{"compound": "ordered In0.8Ga0.2P", "space_group": "I-4", "method": "PBE0", "theoretical largest gap near E_F [eV]": 2.186, "theoretical HOMO-LUMO gap [eV]": 2.186, "expt.": "In0.8Ga0.2P (alloy, F-43m): band gap = 1.54 eV (single crystal, 300 K, direct, absorption)"}
{"compound": "Zn4SSe3", "space_group": "P-43m", "method": "DD-r2SCANH", "theoretical largest gap near E_F [eV]": 2.939, "theoretical HOMO-LUMO gap [eV]": 2.939}
{"compound": "modified spinel zinc orthosilicate", "system": "arsenic atom occupying a silicon lattice site, site fraction 1/4", "method": "DD-RSH-CAM", "remark": "doubtful", "theoretical largest gap near E_F [eV]": 2.350, "expt.": "undoped Zn2SiO4 (willemite, R-3): band gap = 5.4 eV"}
{"compound": "LiNbO3-type ZnGeO3", "space_group": "R3c", "system": "Hg substituting for Zn, 1 in 14", "method": "optB86b-vdW", "theoretical largest gap near E_F [eV]": 1.694, "theoretical HOMO-LUMO gap [eV]": 1.694}